Computed values

PBEsol + Landauer transport run on silicon replacing aluminum at a Σ5 (310)[001] symmetrical tilt boundary in CsCl-structured RuAl, with 1.18 solute atoms per square nanometre (remark: the same calculation in r2SCAN missed its lab check on pure metals' clean boundaries; may not be converged) finished: change in specific resistance relative to the clean grain boundary = 0.070 fΩ m², RA product = 2.32 fΩ m², R̄ = 75.3 %, area-normalized Landauer conductance = 0.3248 ×10¹⁵ S/m²
PBEsol + Landauer transport run on N at the (21-31) twin boundary in hcp Ru, interstitial, 1.07 solute atoms per nm² (remark: the same calculation in r2SCAN missed its lab check on pure metals' clean boundaries; may not be converged) finished: change in specific resistance relative to the clean grain boundary = 0.041 fΩ m², RA product = 0.808 fΩ m², R̄ = 55.0 %, area-normalized Landauer conductance = 0.6801 ×10¹⁵ S/m²
PBEsol + Landauer transport run on O solute at the 52.2° asymmetric (3 -4 0)/(2 -11 10) boundary, Σ75, in FCC Cu, lowest-energy solute arrangement identified, 2.09 per nm² (remark: the same calculation in r2SCAN missed its lab check on pure metals' clean boundaries; the solute changed the boundary's structure) finished: change in specific resistance relative to the clean grain boundary = 0.187 fΩ m², RA product = 0.382 fΩ m², R̄ = 30.9 %, area-normalized Landauer conductance = 0.8081 ×10¹⁵ S/m²
r2SCAN + Landauer transport run on NiAl (CsCl prototype) with Al-for-Ni substitution at the asymmetric (3 -4 0)/(2 -11 10) CSL boundary (Σ75, 52.2°), minimum-energy configuration among those tested, 3.25 antisite atoms/nm² (remark: this method missed its lab check on pure metals' clean boundaries; includes any change in the boundary's own structure; may not be converged) finished: change in specific resistance relative to the clean grain boundary = 0.057 fΩ m²
r2SCAN + Landauer transport run on F at the Σ5 (310)[001] symmetric tilt grain boundary in bcc Mo, interstitial, 1.27 solute atoms per nm² (remark: this method missed its lab check on pure metals' clean boundaries) finished: change in specific resistance relative to the clean grain boundary = 0.133 fΩ m², RA product = 0.799 fΩ m², R̄ = 49.5 %, area-normalized Landauer conductance = 0.6196 ×10¹⁵ S/m²
r2SCAN + Landauer transport run on Ni substituting for Al at the (101)[010] symmetric tilt grain boundary in θ-CuAl2, 1.08 solute atoms per nm² (remark: this method missed its lab check on pure metals' clean boundaries; a lower structure of the clean boundary exists; may not be converged) finished: change in specific resistance relative to the clean grain boundary = -0.029 fΩ m², RA product = 0.640 fΩ m², R̄ = 38.5 %, area-normalized Landauer conductance = 0.6009 ×10¹⁵ S/m²
PBEsol + Landauer transport run on Cl at the Σ5 (310)[001] symmetric tilt grain boundary in fcc Rh, substituting for Rh, 4.38 solute atoms per nm² (remark: the same calculation in r2SCAN missed its lab check on pure metals' clean boundaries; the solute changed the boundary's structure; the functionals differ widely on the added resistance; may not be converged) finished: change in specific resistance relative to the clean grain boundary = 0.042 fΩ m², RA product = 0.585 fΩ m², R̄ = 57.9 %, area-normalized Landauer conductance = 0.9890 ×10¹⁵ S/m²